Simulation summary

compound; space group; case; theory; remark; heat of formation [eV/atom]; experiment
Co6FeMn; P4/mmm; -; GGA-PBE; -; 0.05; -
SnGe2C3; Imm2; -; rVV10; doubtful: it includes the strain energy of another functional's geometry; 0.56; -
GaBNSb; P-6m2; -; r2SCAN+D4; -; 0.58; -
Bi5FeK6; Pmmn; -; GGA-PBE; -; -0.23; -
Ga5BAs6; P3m1; -; rev-vdW-DF2; -; -0.16; -
Ti3VSi2Ge2; Pmmm; -; PET-OMAD-S (machine-learned potential); -; -0.49; -
AlPdMg2; F-43m; -; vdW-DF; -; -0.41; -
Zr2VHfS8; C2/m; -; GGA-PBE; -; -1.33; -
SbB5N6; P3m1; -; PBE+D3(BJ); -; -0.50; -
Mo2WSe6; P3m1; -; rev-vdW-DF2; -; -0.64; -
MoIrLi2O6; R-3; -; DFT-LDA; doubtful: it includes the strain energy of another functional's geometry; -2.08; -
TaCrN2; P4/mmm; FM; GGA-PBEsol; doubtful: it includes the strain energy of another functional's geometry; -0.90; -
ZrLa2Ca; P-3m1; -; GGA-PBE; -; 0.16; -
ordered Zr0.5Ti0.5Si; Pmm2; -; GGA-PBE; -; -0.51; -
Ni4Pt3Ge3Si; P3m1; -; r2SCAN+rVV10; doubtful: it includes the strain energy of another functional's geometry; -0.32; -
ReTaB; Fmmm; -; WC; -; -0.45; -
ZrWSeTe3; P3m1; -; vdW-DF-cx; doubtful: it includes the strain energy of another functional's geometry; -0.49; -
1T-NiTe2; P-3m1; -; PBE+D3(BJ); -; -0.27; formation enthalpy -0.304 eV/atom (298 K)
Ti3B2Si; P63/mmc; -; GGA-PBEsol; -; -0.50; -
SnCu2Ag; Pm; -; r²SCAN; -; 0.08; -
anti-K2NiF4-type Ba4Sb2O; -; -; RPBE; -; -1.63; -
Cu2CoRu; Fm-3m; -; GGA-PBE; -; 0.39; -
GaIn2As3; Imm2; -; revPBE; doubtful: it includes the strain energy of another functional's geometry; -0.29; -
ordered InSe0.75S0.25; P-3m1; P-3m1 atomic arrangement with 17% mixed pairs; r2SCAN+D3(BJ); -; -0.68; -
Al2SbAs; P-4m2; -; DFT-LDA; -; -0.30; -
Y2Mg3Sb4; P-43m; -; MACE-MPA-0 (machine-learned potential); -; -0.45; -
TaZrN2; P4/mmm; -; MACE-MPA-0 (machine-learned potential); -; -1.31; -
cubic perovskite ZrBaO3; -; -; r²SCAN; -; -3.63; formation enthalpy -1779.5 kJ/mol (298 K)
PtCs2C2; P-3m1; -; r²SCAN; -; -0.23; -
ordered TiGe0.5Si0.5; C222; -; PET-MAD-S 1.6 (machine-learned potential); -; -0.23; -
GaLaO3; I4/mcm; -; BLYP; doubtful: it includes the strain energy of another functional's geometry; -2.71; -
HgCd5Te6; P3m1; -; DFT-LDA; -; -0.33; -